We ran r²SCAN on silver oxide (Ag2O) in Fm-3m, no. 225 and found that its E_form is 0.1 eV atom⁻¹. As measured, Ag2O (cubic, Pn-3m) has a formation enthalpy of -31 kJ/mol, or -0.107 eV/atom (298 K).
We ran PET-OMAD-S (machine-learned potential) on antiperovskite Ti3InC in Pm-3m and found that its E_form is -0.6 eV atom⁻¹.
When Mo2SSeTe2 in P3m1, no. 156 is calculated with r²SCAN+rVV10 (remark: doubtful: it includes the strain energy of another functional's geometry), the E_form is -0.5 eV atom⁻¹.
We ran PBE on InGaAlAs2Sb in Pmn21, no. 31 (2/2 SL) and found that its E_form is -0.2 eV atom⁻¹.
When TaWN in R-3m, no. 166 (2/2 SL) is calculated with PBEsol, the E_form is -0.7 eV atom⁻¹.
We ran PBEsol on Fe2CuPtNi4 in P2/m, no. 10 (1/1 SL) (remark: doubtful: it includes the strain energy of another functional's geometry) and found that its E_form is 0.0 eV atom⁻¹.
When Mg4S2TeSe in R3m, no. 160 (2/2 SL) is calculated with PBEsol+D3 (remark: doubtful: it includes the strain energy of another functional's geometry), the E_form is -1.2 eV atom⁻¹.
When PbSiCSn in Pmn21, no. 31 is calculated with SCAN, the E_form is 0.3 eV atom⁻¹.
We ran r²SCAN on MgCdHgTe3 in Imm2, no. 44 and found that its E_form is -0.6 eV atom⁻¹.
We ran PBEsol on La2MnCoSiGe in Pmm2, no. 25 (1/1 SL) and found that its E_form is -0.6 eV atom⁻¹.
We ran PBE on NbRu2Al in P4/mmm, no. 123 and found that its E_form is -0.6 eV atom⁻¹.
We ran r²SCAN+rVV10 on Co3Ge2 in P-6m2, no. 187 (remark: doubtful: it includes the strain energy of another functional's geometry) and found that its E_form is 0.0 eV atom⁻¹.
We ran MACE-MPA-0 (machine-learned potential) on In3GaAl2Sb3As3 in Pm, no. 6 (2/2 SL) and found that its E_form is -0.2 eV atom⁻¹.
We ran rev-vdW-DF2 on Sn2Ge2SSeTe2 in Pm, no. 6 (4/4 SL) and found that its E_form is -0.3 eV atom⁻¹.
We ran optB86b-vdW on Mn2Co2SbAs in P-4m2, no. 115 (2/2 SL) (remark: doubtful: it includes the strain energy of another functional's geometry) and found that its E_form is -0.1 eV atom⁻¹.
When Pb2Sn2TeSSe2 in P4/mmm, no. 123 (2/2 SL) is calculated with rev-vdW-DF2, the E_form is -0.5 eV atom⁻¹.